First-principles data

| formula | symmetry | system | theory | remark | result |
|---|---|---|---|---|---|
| calcium yttrium aluminate | I4mm, #107 | free carriers (electrons) | r2SCAN + spin-orbit coupling | - | S at carrier concentration 1e+18 cm⁻³ and T = 600 K -518 μV/K; S at carrier concentration 1e+19 cm⁻³ and T = 600 K -322 μV/K; S at carrier concentration 1e+20 cm⁻³ and T = 600 K -142 μV/K |
| Tb3ONSe2 | C2/m, #12 | temp. 300 K | DFT-r2SCAN | - | third-order anharmonic force in classically sampled thermal configurations as a percent of the harmonic force 15; four-phonon percentage of the total scattering rate of heat-carrying phonons 12; percentage of κ_lat carried by phonon coherences 3 |
| Ba2RuH6 | Fm-3m, #225 | hole-type charge carriers | r2SCAN + spin-orbit coupling | The holes are so heavy that they may hop rather than move in bands, which the calculation assumes | S at carrier concentration 1e+18 cm⁻³ and T = 900 K 892 μV/K; S at carrier concentration 1e+19 cm⁻³ and T = 900 K 693 μV/K; S at carrier concentration 1e+20 cm⁻³ and T = 900 K 495 μV/K; S at carrier concentration 1e+21 cm⁻³ and T = 900 K 298 μV/K |
| Sc3Hf5N8 | R-3m, #166 | - | DFT-r2SCAN | - | root-mean-square displacement of Sc along one axis at 298 K 0.056 Å; root-mean-square displacement of Hf along one axis at 298 K 0.051 Å; root-mean-square displacement of N along one axis at 298 K 0.060 Å |
| Al2SeS2 | I4_1md, #109 | - | r2SCAN+rVV10 | - | average frequency weighted by the Al partial VDOS 323 cm^-1; average frequency weighted by the Se partial VDOS 126 cm^-1; average frequency weighted by the S partial VDOS 275 cm^-1 |
| PbSb2O6-type strontium metaantimonate | - | hole-type charge carriers | r2SCAN + spin-orbit coupling | The holes are so heavy that they may hop rather than move in bands, which the calculation assumes | S at carrier concentration 1e+18 cm⁻³ and T = 900 K 893 μV/K; S at carrier concentration 1e+19 cm⁻³ and T = 900 K 694 μV/K; S at carrier concentration 1e+20 cm⁻³ and T = 900 K 496 μV/K; S at carrier concentration 1e+21 cm⁻³ and T = 900 K 299 μV/K |
| Ba2MgSeO6 | Fm-3m | electrons | r2SCAN + spin-orbit coupling | - | S at carrier concentration 1e+18 cm⁻³ and T = 600 K -447 μV/K; S at carrier concentration 1e+19 cm⁻³ and T = 600 K -254 μV/K; S at carrier concentration 1e+20 cm⁻³ and T = 600 K -95 μV/K |
| titanium orthosilicate | F-43m, #216 | free carriers (electrons) | HSE06 + spin-orbit coupling | - | S at carrier concentration 1e+18 cm⁻³ and T = 300 K -743 μV/K; S at carrier concentration 1e+19 cm⁻³ and T = 300 K -545 μV/K; S at carrier concentration 1e+20 cm⁻³ and T = 300 K -348 μV/K; S at carrier concentration 1e+21 cm⁻³ and T = 300 K -161 μV/K |
| CuMg2(AsO4)2 | P-1, #2 | - | DFT-r2SCAN | - | vibrational free energy F_vib at T = 50 K 77 meV atom⁻¹; vibrational free energy F_vib at T = 100 K 75 meV atom⁻¹; vibrational free energy F_vib at T = 200 K 68 meV atom⁻¹; vibrational free energy F_vib at T = 298 K 53 meV atom⁻¹; vibrational free energy F_vib at T = 600 K -26 meV atom⁻¹; vibrational free energy F_vib at T = 1000 K -184 meV atom⁻¹ |
| AgBiO2 | P2_1/m, #11 | temp. 300 K | r2SCAN+rVV10 | - | κ_lat 3.6 W/(m K); isotopically pure lattice thermal conductivity 3.6 W/(m K); lattice thermal conductivity κL for 100 nm grains 2.7 W/(m K); lattice contribution to the thermal diffusivity 1.7 mm²/s; ρc_v 2.13 MJ/(m³ K); heat-capacity-weighted anharmonic phonon linewidth as a percentage of frequency 3.1 |
| niobium hemicarbide | Pnma, #62 | - | DFT-r2SCAN | - | average frequency weighted by the Nb partial VDOS 210 cm^-1; average frequency weighted by the C partial VDOS 594 cm^-1 |
| Ca2Zr3O8 | C2/m, #12 | - | DFT-r2SCAN | - | frequency of the strongest IR mode 256 cm^-1; intensity of the strongest infrared line 2424 km/mol; total intensity of the IR-active modes 12680 km/mol; max. polar LO freq. 687 cm^-1 |